Calculated properties

lithium scandium niobium oxide (LiSc$_2$NbO$_6$) (R3, #146) was studied in DFT-r2SCAN, where its Hill shear modulus equals 65.68 GPa, its E$_{Hill}$ equals 165.3 GPa, its C$_{11}$ equals 245.7 GPa, its C$_{12}$ equals 105.2 GPa and its C$_{13}$ equals 49.86 GPa.
rhombohedral Bi2Te3 (R-3m) was studied in PET-OMAD-S+D3(BJ) (machine-learned potential), where its isotropic average of the lattice thermal conductivity tensor at 300 K equals 2.865 W m⁻¹ K⁻¹, its κ$_L$ perpendicular to c at 300 K equals 2.853 W m⁻¹ K⁻¹, its c-axis lattice thermal conductivity at 300 K equals 2.888 W m⁻¹ K⁻¹ and its isotopically pure lattice thermal conductivity κ$_{pure}$ at 300 K, averaged over x, y and z equals 2.891 W m⁻¹ K⁻¹. In experiments on it, the thermal conductivity is 1.6 W/(m K) (lattice part, approximate), the thermal conductivity is 1.5 W/(m K) (in the basal plane, 300 K, lattice part) and the thermal conductivity is 1.29 W/(m K) (single crystal, along c).
strontium hafnium sulfide (Sr$_2$Hf$_3$S$_8$) (C2/m, #12) was studied in HLE16 (remark: doubtful), where its m$_e$* equals 0.98 m_0.
Sr$_2$Mn$_2$OS$_2$F$_2$ (I4/mmm, #139) was studied in vdW-DF2, where its largest on-site spin moment equals 4.166 μ_B.
Within DFT-HSE06, ε-Au$_3$In ([001] axis strained uniaxially by -3%) (remark: without LO-TO splitting) is found to have a highest Γ-point phonon frequency of 147 cm-1.
ordered Na$_{0.5}$Li$_{0.5}$AgSrS$_2$ (Cm, #8) was studied in DFT-r2SCAN, where its m$_e$* equals 0.25 m_0.
Within DFT-r2SCAN, NbMo4Si (Amm2) is found to have a mean separation ⟨d⟩ between molybdenum and its 14 closest neighbors of 2.898 Å.
In4AsP2Te (Cmmm) was studied in DFT-r2SCAN, where its electronic density of states near the Fermi level (within about 0.2 eV) equals 0.306 states/eV per atom.
the Li-Ba-Mg-Ga compound Li$_2$BaMg$_2$Ga$_2$ (R$\bar{3}$m, #166) was studied in PET-OMAD-S (machine-learned potential), where its B$_0$ equals 29 GPa.
CsCl-type VRu (under biaxial strain of +3% in the (110) plane, other dimensions fixed) was studied in DFT-HSE06, where its calculated bandgap energy equals 0.00 eV. As measured, unstrained VRu (CsCl type, Pm-3m) has a band gap of 0 eV (a metal, no gap).
Within DFT-r2SCAN, the Ta-V-Ga compound TaV$_2$Ga (P4/mmm, #123) is found to have a unit-cell edge length a of 3.203 Å, a unit cell dimension c of 5.750 Å, a crystal density of 9.922 g cm⁻³ and a nearest-neighbor distance averaged over all atoms of 2.669 Å.
SrZrO2Te (P4mm) was studied in DFT-r2SCAN, where its m$_e$* equals 0.42 m_0.
CaFeBiHfO6 (R3) was studied in MACE-MPA-0 (machine-learned potential) (remark: not the ground state), where its C$_{44}$ equals 45.93 GPa, its largest normal-mode wavenumber at the simulation cell's Brillouin-zone center equals 608.3 cm-1, its mixing energy relative to CaBi$_2$HfO$_6$ and CaFe$_2$HfO$_6$ in the R3 structure equals 8.962 meV/atom, its Voigt-Reuss-Hill Poisson ratio ν$_{VRH}$ equals 0.343, its longitudinal wave velocity of the polycrystalline aggregate equals 5.281 km/s and its transverse elastic wave velocity in the polycrystal equals 2.580 km/s.
Within DFT (LDA), mercury scandium gold silicide (HgScAu$_2$Si$_2$) (P$\bar{6}$m2, #187) is found to have an electronic density of states near the Fermi level (within about 0.2 eV) of 0.313 states/eV per atom.
Within DFT-r2SCAN, the Ru-Cu-Al compound Ru$_2$CuAl$_3$ (P4/mmm, #123) is found to have a heat of formation of -0.64 eV atom⁻¹.
InGeCrF$_6$ (P3, #143) ([11$\bar{2}$0] axis strained uniaxially by -1.5%) was studied in TPSSh, where its largest on-site spin moment equals 2.845 μ_B.